Calculated properties

TiCoSi (P-62m), Li substituting for Co, 1 in 9 by DFT-HSE06 -> electronic DOS in a window of about ±0.4 eV centered on the Fermi energy 0.321 states/eV per atom
CdI2-type zirconium(IV) telluride by r2SCAN+D3(BJ) -> electronic DOS in a window of about ±0.4 eV centered on the Fermi energy 0.261 states/eV per atom
orthorhombic PdNi2 (Immm) by WC -> electronic DOS in a window of about ±0.4 eV centered on the Fermi energy 1.472 states/eV per atom, DOS spin polarization near E_F -62.50 %, largest atomic spin magnetic moment 0.747 μB
Mo3ReS6Te2 (P1), As substituting for S (site 6 of 6), 1 in 12 by vdW-DF-cx -> electronic DOS in a window of about ±0.4 eV centered on the Fermi energy 0.234 states/eV per atom
hexagonal tricobalt nitride (P6322) by BEEF-vdW -> electronic DOS in a window of about ±0.4 eV centered on the Fermi energy 1.232 states/eV per atom, DOS spin polarization near E_F -49.50 %, largest atomic spin magnetic moment 0.924 μB
MgIr4NiGa2 (P4/mmm), neutral Ir vacancy, 32-atom cell by DFT-PBEsol -> electronic DOS in a window of about ±0.4 eV centered on the Fermi energy 0.682 states/eV per atom, total magnetic moment per cell 0.000 μB, largest atomic spin magnetic moment 0.000 μB
tetragonal VIr2Zn (P4/mmm), Ga_{Zn}, 1/8 substitution by r2SCAN+SOC -> electronic DOS in a window of about ±0.4 eV centered on the Fermi energy 0.703 states/eV per atom
hexagonal Sr5As3 (P63/mcm), Ge_{As}, 1/12 substitution by DFT-PBEsol -> electronic DOS in a window of about ±0.4 eV centered on the Fermi energy 0.270 states/eV per atom
orthorhombic Pt2Pd4B (Fddd), v_{Pd}^{0}, 28-site supercell by DFT-HSE06 -> electronic DOS in a window of about ±0.4 eV centered on the Fermi energy 0.584 states/eV per atom
cubic Mo3Rh (Pm-3n) by DFT-PBEsol -> electronic DOS in a window of about ±0.4 eV centered on the Fermi energy 1.154 states/eV per atom, G_H 105.8 GPa, Young's modulus (Voigt–Reuss–Hill average) 282.6 GPa, C11 518.9 GPa, C12 169.5 GPa, C44 74.73 GPa
tetragonal Au2Ag (I4/mmm), Cd_{Ag}, 1/9 substitution by DFT-HSE06 -> electronic DOS in a window of about ±0.4 eV centered on the Fermi energy 0.248 states/eV per atom
tetragonal CeNi9Si2 (I41/amd), Pt_{Ni} (12-fold site), 1/18 substitution by DFT-PBEsol -> electronic DOS in a window of about ±0.4 eV centered on the Fermi energy 1.226 states/eV per atom
tetragonal CrCoPt2 (P4/mmm) by LDA (VWN) (remark: doubtful) -> electronic DOS in a window of about ±0.4 eV centered on the Fermi energy 1.122 states/eV per atom, DOS spin polarization near E_F 71.05 %, largest atomic spin magnetic moment 2.306 μB
tetragonal CaGa4 (I4/mmm), Sr_{Ca}, 1/9 substitution by DFT-HSE06 -> electronic DOS in a window of about ±0.4 eV centered on the Fermi energy 0.208 states/eV per atom
Ta4CuTe4Se4 (I-4m2) by DFT-PBEsol -> electronic DOS in a window of about ±0.4 eV centered on the Fermi energy 0.626 states/eV per atom
AgCu2SbTe4 (I-42m), neutral Sb vacancy, 40-atom cell by HISS -> electronic DOS in a window of about ±0.4 eV centered on the Fermi energy 0.287 states/eV per atom